Simulation summary

crystal & symmetry & case & method & remark & result \\
\hline
Ru (elemental ruthenium) & P6₃/mmc & (0001) cleavage through a layer of substitutional Ga on Ru sites, 3.95 Ga per nm² or 1 per 4 primitive cells of the plane, neutral cell, cut between atomic planes 2.13 Å apart, with Ga on the relaxed surface after cleaving & DFT (r2SCAN) & r2SCAN probably overstates the clean faces' magnetism & q_Bader(Ga) 0.28 e; closest Ga-Ru contact 2.716 Å; height h_Ga above the highest host surface atom 0.25 Å \\
MoC (molybdenum monocarbide) & P6̄m2 & vacancy-mediated migration of gallium, on C's site, paired with a vacancy of C & DFT (r2SCAN) & - & net atomic charge of Ga from Bader analysis, lowest-energy state -0.21 e; magnetic moment of Ga in the lowest-energy state 0 μ_B; relaxation volume in the lowest-energy state 10.6 Å³; d_min(Ga-Mo) in the lowest-energy configuration 2.33 Å; d_min(Ga-C) in the lowest-energy configuration 2.82 Å \\
NbC & Fm-3m & added Ga atom, having taken the site of one C, which it pushed off & DFT (r2SCAN) & - & q_Bader(Ga) -0.41 e; Ga magnetic moment 0 μ_B; V_rel 19.5 Å³; closest Ga-C contact 1.94 Å; closest Ga-Nb contact 2.44 Å \\
Ga substituted at the Ta position in non-crystalline Ta₅₀N₃₂O₁₈ & - & mean over sites & DFT (r2SCAN) & a learned potential made the glass & QTAIM charge of Ga 0.22 e; atomic volume of Ga from Bader analysis 13.7 Å³; atomic magnetic moment of Ga 0 μ_B; distance from Ga to its nearest neighbor 2.06 Å \\
AlN(0001), with three F for every four top Al atoms & - & Ga atom (bonded to 3 C, and to F of the surface) of intact adsorbed GaMe3, coverage 1.00 per nm² & r2SCAN on r2SCAN+rVV10 geometries & the slab has an unscreened polarization field; at best metastable, as a reacted form is lower; a bond of the surface opens & ground-state Bader charge of Ga 1.45 e; net Bader charge of the core-ionized gallium atom, core-hole charge included 1.73 e; change in adsorbate Bader electron population from the ground state to the core-hole state (overestimates electron transfer) 0.19 \\
Ga adatom on free-standing 1H-WSe₂ monolayer with a WSe_3 vacancy cut from the upper face, one W removed with three of its Se neighbours & - & where it lands from above & r2SCAN+rVV10 & - & QTAIM charge of Ga 0.36 e; Hirshfeld magnetic moment of Ga 0.03 μ_B; N↑ − N↓ 1 μ_B; shortest gallium–selenium distance 3.01 Å; shortest gallium–tungsten distance 3.03 Å \\
Al1 Os1 & Pm3̄m & vacancy-mediated migration of gallium, on Os's site, paired with a vacancy of Os & DFT (r2SCAN) & - & QTAIM (Bader) net atomic charge of Ga at the saddle point -0.36 e; Ga magnetic moment at the saddle point 0 μ_B; relaxation volume at the saddle point 5.2 Å³; nearest gallium-aluminum distance at the transition state 2.65 Å; nearest gallium-osmium distance at the transition state 2.80 Å \\
hexagonal gallium mononitride & - & cadmium substituting for gallium next to boron substituting for gallium, charge -1 & DFT (r2SCAN) & - & average Bader charge of 2 Ga atoms 3.6 Å from the defect center 1.61 e; average Bader charge of 2 N atoms 3.6 Å from the defect center -1.60 e; average Bader charge of 3 Ga atoms 4.1 Å from the defect center 1.60 e; Bader atomic charge at a single Ga site (distance to defect centre: 4.3 Å) 1.62 e; Bader atomic charge at a single Ga site (distance to defect centre: 4.7 Å) 1.60 e \\
cubic gallium monophosphide & - & hydrogen interstitial next to a vacant phosphorus site, charge 0, atom: Ga with 1 H at 1.90 Å and 3 P at 2.32 to 2.41 Å, 1.9 Å from the defect & DFT (r2SCAN) & the vacancy's electrons may be shared out unevenly & ground-state Bader charge of Ga 0.81 e; Bader charge difference Δq of Ga (defective minus pristine crystal) 0.01 e \\
beta-gallium sesquioxide & - & zirconium substituting for gallium next to carbon substituting for oxygen, charge -1, on the Ga site with 6 O at 1.94 to 2.08 Å and the O site with 4 Ga at 1.87 to 2.08 Å, atom: Ga with 1 C at 1.93 Å and 5 O at 1.93 to 2.46 Å, 1.9 Å from the defect & DFT (r2SCAN) & - & ground-state Bader charge of Ga 1.77 e; Bader charge difference Δq of Ga (defective minus pristine crystal) -0.23 e \\
single Ga atom on freestanding 1H-MoTe₂ monolayer with one Te vacancy in the top Te layer & - & where it lands from above & r2SCAN+rVV10 & - & QTAIM charge of Ga 0.10 e; Hirshfeld magnetic moment of Ga 0.07 μ_B; N↑ − N↓ 1 μ_B; shortest gallium–molybdenum distance 2.48 Å \\
zinc blende gallium(III) antimonide & - & vacant antimony site, charge -1 & DFT (r2SCAN) & metastable, as the same atoms form a lower defect & average Bader charge of 3 Ga atoms 2.1 Å from the defect center 0.25 e; Bader atomic charge at a single Ga site (distance to defect centre: 2.2 Å) 0.24 e; average Bader charge of 4 Sb atoms 4.0 Å from the defect center -0.30 e; average Bader charge of 8 Sb atoms 4.3 Å from the defect center -0.33 e; average Bader charge of 4 Ga atoms 5.2 Å from the defect center 0.29 e \\
single interstitial Ga atom in a-Ta₅₀Si₂₀N₃₀ & - & relaxed from the largest voids, mean over sites & DFT (r2SCAN) & a learned potential made the glass & net atomic charge of Ga at its resting site from Bader analysis -0.25 e; Bader volume of Ga at its equilibrium site 15.6 Å³; Ga magmom, relaxed site 0 μ_B; nearest-neighbour distance from Ga at its equilibrium position 2.30 Å \\
single Ga atom on free-standing monolayer 1H-TaS₂ with one S of the top layer substituted by O & - & where it lands from below & rev-vdW-DF2 & - & QTAIM charge of Ga 0.64 e; Hirshfeld magnetic moment of Ga 0.00 μ_B; N↑ − N↓ 0.0 μ_B; shortest gallium–sulfur distance 2.71 Å; shortest gallium–tantalum distance 3.54 Å \\
Al1 Mo3 & Pm3̄n & gallium substituting for aluminum & DFT (r2SCAN) & - & q_Bader(Ga) -0.33 e; Ga magnetic moment 0 μ_B; V_rel -0.3 Å³; closest Ga-Mo contact 2.77 Å \\
single interstitial Ga atom in a-Ru₅₀Zr₅₀ & - & relaxed from the largest voids, mean over sites & DFT (r2SCAN) & a learned potential made the glass & Bader charge of Ga at the saddle point of the lowest-barrier hop -0.64 e; Bader volume of Ga at the transition state of the easiest hop 19.1 Å³; magnetic moment on Ga at the transition state for the lowest-energy-barrier hop 0 μ_B; distance between Ga and the closest neighboring atom at the saddle point of the lowest-barrier jump 2.45 Å \\
pristine MgO (100) facet & - & Ga atom (bonded to 3 C, and to O of the surface) of intact adsorbed GaEt3, coverage 0.71 per nm² & r2SCAN on r2SCAN+rVV10 geometries & - & ground-state Bader charge of Ga 1.27 e; net Bader charge of the core-ionized gallium atom, core-hole charge included 1.51 e; change in adsorbate Bader electron population from the ground state to the core-hole state (overestimates electron transfer) 0.18 \\